Computed values

A Zn atom (bonded to 4 O at 1.93 to 1.99 Å) (the higher in coupling of 2 such) in amorphous In-Zn-O with In:Zn = 1:5 (no defects, quench #4) was studied in HSE06 on r2SCAN geometries (remark: such values missed their lab check; a learned potential made the glass), where its zinc-67 quadrupolar coupling C_Q equals 12.4 MHz.

A V atom (in Cl2HOV; bonded to O and 2 Cl, and to 2 O of the surface) of the adsorbed product of the step O-VCl3* + H2O + H2O → O-VCl2(OH)* + HCl + H2O (earlier: VCl4 binds at O-H and loses Cl as HCl) on low-cristobalite SiO2 (101) facet terminated by single silanols at 4.9/nm² (adsorbed at a surface density of 0.61 × 10¹⁴ per cm²) was studied in r2SCAN on r2SCAN+rVV10 geometries (remark: the product may have lower forms), where its ground-state Bader charge of V equals 2.02 e and its ground-state local spin moment of V equals 0.99 μ_B.